DFT results

1. Cd2Zn5Te7 [P1], Cu substituting for Zn (site 2 of 5), 1 in 10: r²SCAN lattice constant a 4.369 Å, lattice constant b 7.608 Å, lattice constant c 13.27 Å, mean distance from the doped site to its 4 nearest neighbours 2.578 Å, change in volume per atom -1.075 %
2. trigonal Bi2SbSe3 [P-3m1], tin-on-bismuth substitution (site 2 of 2), site fraction 1/12: r²SCAN+D3(BJ) lattice constant a 4.161 Å, mean distance from the doped site to its 6 nearest neighbours 2.966 Å, change in volume per atom -0.970 %
3. 4H-SiC [P6_3mc], tungsten-on-silicon substitution (site 1 of 2), site fraction 1/16: r²SCAN lattice constant a 3.105 Å, lattice constant c 10.15 Å, mean distance from the doped site to its 4 nearest neighbours 2.025 Å, change in volume per atom 2.560 %
4. rhombohedral SrMoF6 [R-3]: GGA-PBEsol lattice constant a 6.145 Å, lattice constant c 15.06 Å
5. tetragonal Ti2Pd9Al [P4/mmm], gallium-on-aluminum substitution, site fraction 1/4: r²SCAN lattice constant a 3.890 Å, lattice constant c 11.64 Å, mean distance from the doped site to its 12 nearest neighbours 2.763 Å, change in volume per atom 0.111 %
6. rhombohedral MgSn2 [R32], zinc-on-magnesium substitution, site fraction 1/8: GGA-PBEsol lattice constant a 5.677 Å, lattice constant c 15.75 Å, mean distance from the doped site to its 12 nearest neighbours 3.221 Å, change in volume per atom -0.649 %
7. tetragonal W2RuAl5 [P4/mmm], tin-on-aluminum substitution (next to 8 Al and 4 W), site fraction 1/20: r²SCAN lattice constant a 3.818 Å, lattice constant c 8.237 Å, mean distance from the doped site to its 12 nearest neighbours 2.859 Å, change in volume per atom 1.561 %
8. monoclinic WP2 [C2/m], silver-on-tungsten substitution, x_Ag = 6.25%: r²SCAN lattice constant a 8.521 Å, lattice constant b 3.212 Å, lattice constant c 7.484 Å, mean distance from the doped site to its 11 nearest neighbours 2.799 Å, change in volume per atom 1.207 %
9. cubic CoPtZn2 [Fm-3m], gallium-on-zinc substitution, site fraction 1/16: GGA-PBEsol lattice constant a 5.881 Å, mean distance from the doped site to its 8 nearest neighbours 2.527 Å, change in volume per atom 0.185 %
10. triclinic Ga6N2PAs3 [P1]: r²SCAN lattice constant a 3.714 Å, lattice constant b 6.440 Å, lattice constant c 9.758 Å
11. MgO, niobium-on-magnesium substitution, x_Nb = 12.5%: HSE lattice constant a 4.271 Å, mean distance from the doped site to its 6 nearest neighbours 2.217 Å, change in volume per atom 5.027 %
12. ScRhSi3 [Cmmm]: r²SCAN lattice constant a 3.928 Å, lattice constant b 21.52 Å, lattice constant c 3.908 Å
13. triclinic Ba2N2At [P-1], calcium-on-barium substitution, site fraction 1/12: GGA-PBEsol lattice constant a 4.390 Å, lattice constant b 7.269 Å, lattice constant c 8.673 Å, mean distance from the doped site to its 5 nearest neighbours 2.536 Å, change in volume per atom -1.755 %
14. rhombohedral MgY4Zn2Al [R-3m], scandium-on-yttrium substitution (14-fold site), site fraction 1/16: r²SCAN lattice constant a 5.126 Å, lattice constant c 25.18 Å, mean distance from the doped site to its 14 nearest neighbours 3.306 Å, change in volume per atom -1.123 %
15. W2SnS4Se2, two-dimensional (2D) nanosheet: GGA-PBEsol lattice constant a 3.306 Å, lattice constant b 17.83 Å, height between the outermost atoms 3.452 Å
16. B2 PdCu, magnesium-on-copper substitution, site fraction 1/16: r²SCAN lattice constant a 2.988 Å, mean distance from the doped site to its 8 nearest neighbours 2.618 Å, change in volume per atom 0.836 %